First-principles data

With r2SCAN ΔSCF on HSE06 geometries, we obtain for a C atom (bonded to 2 H at 1.09 Å and 2 Si at 1.93 to 1.97 Å; bonded to the added H; 1.3 Å into the amorphous SiO2 from the interface at the Si face (0001) of 4H-SiC) at interstitial H (charge 0; spin moment 1 μB; 1.5 Å into the amorphous SiO2 from the interface at the Si face (0001) of 4H-SiC) in a stack of nitrided SiO2 on the polar faces of 4H-SiC (remark: atoms' shifts narrowly missed their lab check; one small model of the interface; the mean of any spin-split line; includes a wider rearrangement of the stack; atoms move off their sites; includes this model's interface dipole) a C 1s binding energy minus its average over interior sites of the 4H-SiC without the defect of 0.52 eV.
With r2SCAN molecular dynamics, we obtain for one impact of a neutral 50 eV Ar atom on free sheet of graphene (incident at 75° from the normal, on a line that passes 1.77 Å from C at the top and 1.39 Å from C at the top, slab at 0 K) (remark: one trajectory, not a mean) a maximum depth d_max of Ar below the topmost host atom (negative above it) of -1.94 Å, a nearest approach of the impinging particle to any carbon atom of 2.07 Å and a highest recoil energy among the slab's carbon atoms of 0.98 eV.
With HSE06 (partly with r2SCAN force constants) + T-matrix and Boltzmann transport, we obtain for a substitutional Ti impurity at the Al site in w-aluminium nitride (charge state -1, 2 unpaired electrons, free-carrier scattering neglected, defect concentration 1 × 10²⁰ cm⁻³, T = 300 K, RTA) (remark: the same calculation in r2SCAN missed its lab check on dopants that give free carriers; the defect's scattering is probably a little low; leaves out scattering by the defect's spin or reorientation) a phonon frequency at 50% cumulative lattice thermal conductivity of 3.5 THz and a phonon MFP Λ at κ_cum/κL = 50% of 280 nm.
With HISS, we obtain for interstitial H in amorphous Sn-Zn oxide (Sn:Zn = 1:2) (154-atom sample no. 6) (remark: a learned potential made the glass; the activation energy is too high, to judge by measurements on In-Ga-Zn oxides) an Em (long-range, from the deepest site), q = +1 of 1.35 eV.
Calculations on platinum dialuminide (Fm-3m) (cubic fluorite, constant equitriaxial tension of 2 GPa plus stretching along [111], other σ components relaxed, Δσ and Δε taken from the equitriaxial state) with PBEsol yield a true stress in tension at 1% strain of 1.27 GPa, a true stress in tension at 2.5% strain of 2.96 GPa, a true stress in tension at 5% strain of 5.70 GPa, a true stress in tension at 7.5% strain of 8.21 GPa, a true stress in tension at 10% strain of 10.1 GPa and a true stress in tension at 12.5% strain of 11.6 GPa.
Calculations on the surface reaction Co(CH2CHCH2)(CO)3* + H* ⟶ Co(CO)3* + CH3CHCH2* on the Co/Si-terminated CoSi2(110) slab with harmonic transition-state theory on optB88-vdW//rev-vdW-DF2 (remark: the same calculation in rev-vdW-DF2 missed its lab check on barriers; an adsorbed state has a lower form, perhaps behind a barrier; the path may rise further; only an estimate, as no saddle converged) yield a log10(kf/s⁻¹) at 200 °C, per site at unit coverages of 8.7, a log10(kf/s⁻¹) at 300 °C, per site at unit coverages of 9.2 and a log10(kf/s⁻¹) at 400 °C, per site at unit coverages of 9.6.
With r2SCAN, we obtain for a Ga atom (bonded to 4 O; 2.92 Å from the defect) at interstitial H (charge +1; as a hydroxyl; nearest metals Ga at 2.5 Å, In at 2.7 Å, Ga at 2.9 Å, In at 3.1 Å and Zn at 3.1 Å) in InGaZnO4 quenched into the amorphous state at 3 K ps⁻¹ (remark: such values missed their lab check; a learned potential made the glass) a gallium-71 quadrupolar coupling C_Q of 20.4 MHz and a η (EFG) of 0.71.
With HSE06, we obtain for an Al vacancy near the interface of pseudomorphic Al0.5Ga0.5N on GaN(0001) (interface 1 (Ga-polar (0001) GaN vs Al0.5Ga0.5N), 4.1 Å into Al0.5Ga0.5N, 4 N nearest neighbours) (remark: one site in one model; this method missed its lab check) an energy of the -1/-2 transition level relative to the valence-band edge of Al0.5Ga0.5N of 2.08 eV, a distance below the Al0.5Ga0.5N CBM of the Fermi level at which charge states -1 and -2 have equal formation energy of 2.07 eV, an energy of the -2/-3 transition level relative to the valence-band edge of GaN of 2.08 eV, a distance below the GaN CBM of the Fermi level at which charge states -2 and -3 have equal formation energy of 1.13 eV, an energy of the -2/-3 transition level relative to the valence-band edge of Al0.5Ga0.5N of 2.35 eV and a distance below the Al0.5Ga0.5N CBM of the Fermi level at which charge states -2 and -3 have equal formation energy of 1.80 eV.
With rev-vdW-DF2, we obtain for an ordered monolayer of the amine C10H6F17N (R-NH2 → RNH2*, R = 1H,1H,2H,2H-perfluorodecyl) on bare Ru(0001) (2.65 molecules per nm², 1 per cell) (remark: not checked against measurements) an average reaction energy per adsorbate (uncoated surface and gas as reference, negative = favourable) of -1.94 eV, a grafting energy per unit area from the vapour onto the ungrafted surface (negative = favourable) of -5.1 eV/nm² and a work function of the unfunctionalized surface of 5.35 eV.
Calculations on a Fe–In defect pair (Fe_Ga–In_Ga) in monoclinic gallium sesquioxide (charge 0, spin 5/2, on the Ga site with 6 O at a mean 2.00 Å and the Ga site with 6 O at a mean 2.00 Å, about C1 symmetry, nucleus: O with 3 Ga at 1.86 to 2.09 Å and 1 Fe at 2.07 Å, 2.07 Å from the atom with the most spin) with HSE06 yield a ¹⁷O isotropic hyperfine coupling constant of -9.89 MHz, an anisotropic ¹⁷O hyperfine coupling constant b (A∥ = a + 2b) of -2.97 MHz, an electric quadrupole interaction constant eQV_zz/h of O-17 of -2.71 MHz, a quadrupole asymmetry parameter of 0.38, a N↑ − N↓ in the atom's Voronoi cell of 0.085 electrons and a site-projected net spin of s character (PAW sphere) of 0.006 electrons.
With rev-vdW-DF2//r2SCAN+rVV10, we obtain for the etch step (*C)3Si• + XeF2(g) → (*C)3SiF + XeF(g) (the dangling bond taking F from XeF2) on (0001)-oriented 4H-SiC in which every outermost silicon atom carries one hydrogen atom (periodic slab with a lateral area of 0.98 nm²) (remark: r2SCAN+rVV10 missed its lab check on barriers; no saddle was found; on the hexagonally stacked one of this polytype's two terraces; semilocal DFT tends to lower or remove radicals' barriers) an overall barrier height (greatest energy of any state above any preceding one, desorption steps included) of 0.13 eV.
With LDA, we obtain for Al0.67Sc0.33N:As (wurtzite, 8.33% of anion sites substituted) (stress-free, single Al32Sc16N44As4 special quasirandom structure, collective polarization reversal through the hexagonal-BN-like intermediate) (remark: the same calculation in r2SCAN+rVV10 missed its lab check; real films switch at far lower fields) an intrinsic coercive field from the maximum slope of the switching path, forward of 20.7 MV/cm and an intrinsic switching field from the maximum slope of the energy path, backward of 21.5 MV/cm.
Calculations on the first intermediate in the aqueous cleavage of the Si-Si bond of Si(OH)3-Si(SiH3)3 (a cluster model of silicon) by OH⁻ (3 further explicit waters, etchant at 1 mol/L, associative path; at this point: adduct) with B3LYP-D4/C-PCM yield a silicon–silicon separation along the bond to the leaving group of 2.378 Å.
With RPBE, we obtain for an isolated Cu adatom at a close-packed step edge of Au(100) (remark: the same calculation in r2SCAN+rVV10 missed its lab check on barriers) an activation energy for adatom hopping on the upper terrace of 0.674 eV, an energy barrier for hops parallel to the step, at its lower edge of 0.455 eV, an Ea for step descent by hopping (initial state at the upper step edge) of 0.767 eV, a Schwoebel barrier for hopping over the step edge (descent saddle less terrace saddle) of 0.078 eV, a step-descent barrier by exchange, from the upper step edge of 0.291 eV and a ΔEES for the exchange mechanism, ETS(descent) − ETS(terrace) of -0.398 eV.
Calculations on an O atom (bonded to 1 Ga and 3 Zn; 3.28 Å from the defect) at interstitial H (charge -1; as a hydroxyl; nearest metals Zn at 2.3 Å, Zn at 2.4 Å, Ga at 2.6 Å, Zn at 2.9 Å and Ga at 2.9 Å) in amorphous GaZnO_x (Ga/Zn = 1/1) with r2SCAN (remark: not checked against measurements; a learned potential made the glass; metals trap two of the electrons; includes a lasting rearrangement of the glass; without the cell's charged background, about 0.2 eV higher per unit of positive charge; with the core hole its sign may differ) yield an O 1s binding energy shift in the initial-state approximation, relative to the O mean in the pristine film of 0.27 eV and a defect-induced initial-state shift in the O 1s binding energy of the same atom of 0.02 eV.
Calculations on an added W atom in a-LaAlO3 (total charge +1, EF halfway between the band edges, sample mean over cells with the metal at each cell's lowest-energy site) with PBEsol on r2SCAN geometries (remark: not checked against measurements; a learned potential made the glass) yield a formation energy in the W-rich limit (bulk W reference) of 3.85 eV and an E_sol vs. isolated W atom of -5.29 eV.
Calculations on the ligand exchange Ir(acac)(CO)2 + Al(CH3)2Cl → IrCl(CO)2 + Al(acac)(CH3)2 in the gas phase (acac: acetylacetonate) with ωB97X-D3(BJ) yield a reaction entropy ΔSr (298 K, 1 bar) of 8.4 J/(mol K).
Calculations on an O atom (neighbours In at 2.12 Å (which has 5 O), In at 2.13 Å (5 O), Ga at 2.20 Å (5 O), In at 2.38 Å (6 O); 2.22 Å from the defect) at an O vacancy (charge +2; the missing O was bonded to 4 In; nearest metals In at 2.2 Å, In at 2.3 Å, In at 2.3 Å, In at 2.5 Å and In at 3.6 Å) in amorphous InGaO_x (In/Ga = 2/1) (spectral broadening 1 eV, measured ZnO peak used as the energy calibration standard) with r2SCAN with a full core hole (remark: not checked against measurements; a learned potential made the glass) yield an O K-edge absorption cross section at the 1st of 4 peaks of 0.90 Mb, a maximum cross-section σ_max of O K-edge absorption peak 2 of 4 of 0.90 Mb, an O K-edge XANES intensity at the top of peak 3 of 4 (as a cross section) of 0.80 Mb and a σ_peak (O K-edge, peak 4 of 4) of 0.36 Mb.
With LDA, we obtain for polar orthorhombic (Pca21) ZrO2 with S on 1.56% of the anion sites (stress-free, Zr32O63S cell, single domain, axis 1 the long one and 3 along the polarization as counted from fluorite) (remark: not checked against measurements) a piezoelectric coefficient d33 of -3.8 pm/V, a piezoelectric coefficient d31 of -0.6 pm/V, a piezoelectric coefficient d32 of -2.9 pm/V, a piezoelectric coefficient d15 of -2.1 pm/V, a piezoelectric coefficient d24 of 9.2 pm/V and an effective piezoelectric coefficient d33,f of a clamped film along c of -5.08 pm/V.
With transition-state theory on r2SCAN+rVV10, we obtain for the reaction Te(C2H5)2(g) → TeC2H5* + C2H5* (dissociative adsorption; TeC2H5 goes to the As atom and C2H5 to the Al atom) at two bonded surface atoms (bare Al and bare As) on clean AlAs(110) (1.36 nm² cell) (remark: this method missed its lab check on barriers) a log10(k/s⁻¹) from the adsorbed state at 400 °C of 1.8, a log10(k/s⁻¹) from the adsorbed state at 550 °C of 3.9 and a log10(k/s⁻¹) from the adsorbed state at 700 °C of 5.4.
With LAK on r2SCAN geometries, we obtain for an O atom (bonded to 1 In, 2 Ga and 1 Zn; 3.89 Å from the defect) at interstitial H (charge +1; as a hydroxyl; nearest metals In at 2.5 Å, Ga at 2.5 Å, In at 2.6 Å, In at 2.7 Å and Zn at 2.8 Å) in In-Ga-Zn oxide (amorphous, 3:1:2 metal atomic ratio) (remark: such values missed their lab check; a learned potential made the glass) an electric quadrupole coupling constant C_Q of the O-17 nucleus of 2.79 MHz.
Calculations on a Mo atom (bonded to 1 O at 2.13 Å, 1 B at 2.17 Å and 8 Mo at 2.46 to 3.01 Å; bonded to the added B; 0.3 Å into the electrode from the electrode's outer plane) at interstitial B (1.2 Å outside the electrode's outer plane) in a stack of Mo(110)/a-Al2O3/Mo(110) MIM structure with 6.2 added oxygen atoms per nm² with LAK ΔSCF on r2SCAN geometries (remark: atoms' shifts narrowly missed their lab check; one small model of the interface; the stack has a lower, rebuilt form; includes a wider rearrangement of the stack; atoms move off their sites) yield a Mo 3d5/2 XPS peak position in binding energy (EF = 0, calibrated to one measured peak) of 227.77 eV and a ΔBE of Mo 3d (reference: mean line inside the electrode, defect absent) of -0.34 eV.
Calculations on polar orthorhombic (Pca21) ZrO2 with Ca on 6.25% of the cation sites and compensating vacancies on 3.12% of the O sites (clamped to the polar phase's (001) plane at 0% biaxial strain, in its own lowest orientation, one quasi-random Zr30Ca2O62 cell) with r2SCAN+rVV10 (remark: the best-oriented polar phase is strongly distorted) yield a mean net Bader charge of Ca of 1.60 e, a mean net Bader charge of Zr of 2.69 e and a mean net Bader charge of O of -1.35 e.
Calculations on gaseous NbF4(OiPr) (name: tetrafluoro(isopropoxo)niobium) with ωB97M-V//ωB97X-D3(BJ) yield an anion relaxation energy (E_relaxed − E_neutral geometry) of -0.95 eV.
Calculations on the aqueous conversion of [Ga(C5H10NO2S)(H2O)4]²⁺ (octahedral, singlet, ligand bound by 1 amine N and 1 carboxyl O) to [Ga(C5H10NO2S)(H2O)3]²⁺ (octahedral, singlet, ligand bound by 1 amine N, 1 carboxyl O and 1 thioether S) (balanced by liquid water; ligand, in any protonation state: L-methioninate) with LC-ωPBE-D3(BJ)/SMD//B3LYP-D4 with no outer waters (remark: not checked against measurements) yield a standard Gibbs free energy change at 25 °C of -4.4 kJ/mol.
With PBEsol, we obtain for a substitutional Be impurity at the Ta site in B1 tantalum(IV) carbide (remark: not checked against measurements) a lowest eigenvalue of the elastic dipole tensor (positive for lattice expansion) of -7.6 eV, a second-largest principal component of the elastic dipole tensor (positive if the defect expands the lattice) of -7.6 eV and a largest principal value of the elastic dipole tensor (positive for lattice expansion) of -4.6 eV.
Calculations on a B–F defect pair (B_Si–F_O) in zircon-type hafnium(IV) silicate (q = +1, S = 1/2, approximate Cs symmetry) with HSE06 yield a combined contribution of all boron atoms to the net spin magnetisation of -0.02 electrons, a combined contribution of all fluorine atoms to the net spin magnetisation of 0.00 electrons, a combined contribution of all hafnium atoms to the net spin magnetisation of -0.01 electrons, a combined contribution of all oxygen atoms to the net spin magnetisation of 1.03 electrons and a combined contribution of all silicon atoms to the net spin magnetisation of 0.00 electrons.
With PBEsol, we obtain for W-site Si at an edge dislocation with b ∥ ⟨100⟩ in wolfram (Im-3m) (Burgers vector b = ⟨100⟩, ξ = ⟨011⟩, glide on (011), linear defect density of 1 per 8.9 Å) (remark: the same calculation in r2SCAN missed its lab check) a defect–dislocation binding energy, positive for attraction of 2.34 eV.
With HSE06 on r2SCAN geometries, we obtain for an O atom (bonded to 1 In, 1 Ga and 1 Zn; 3.76 Å from the defect) at an O vacancy (charge +2; the missing O was bonded to 2 In, 1 Ga and 1 Zn; nearest metals In at 2.1 Å, Ga at 2.4 Å, In at 2.7 Å, Zn at 2.7 Å and In at 3.5 Å) in amorphous In-Ga-Zn oxide (In:Ga:Zn = 2:1:1) (remark: such values missed their lab check; a learned potential made the glass) an electric quadrupole coupling constant C_Q of the O-17 nucleus of 5.10 MHz.
Calculations on O-deficient site (V_O) with 2 H added, close to the a-Al2O3/a-SiO2 interface (z = 5.2 Å into amorphous Al2O3, with z = 0 at interface 1) with r2SCAN (remark: one site in one model; a nearby site is lower; a lower state of another sort isn't counted; includes a wider rearrangement of the stack; a lower structure may be missing; not checked against measurements) yield an energy of reaction for passivation, atoms referenced to H2 molecules, Fermi energy at midgap of a-Al2O3 (negative = exothermic) of -1.23 eV.
Calculations on V_O near the interface of SiO2 on Si0.5Ge0.5(001), Si0.5Ge0.5 lattice-matched in plane to Si (5.7 Å into the amorphous SiO2 from interface 1, total charge 0, reaction: Si-Si + HF → Si-F + H-Si) with r2SCAN + harmonic transition-state theory (remark: one path at one site in one model; only H's modes are counted; no tunnelling; not checked against measurements) yield a kinetic isotope effect on the reverse rate constant, kH/kD, at 125 °C of 2.7 and a kinetic isotope effect on the reverse rate constant, kH/kD, at 400 °C of 1.9.
Calculations on the gas-phase ligand exchange Ta(CH3O)5 + Si2H6 → TaH(CH3O)4 + CH3OSiH2SiH3 with PBE0-D3(BJ)//ωB97X-D3(BJ) (remark: not checked against measurements) yield an enthalpy of reaction at 298 K of 49.4 kJ/mol.